compound, space group, theory, density of states within about 0.2 eV of the Fermi energy [states/eV per atom]
copper gallium germanide Cu2GaGe3, "P-4m2, tetragonal", GAM, 0.275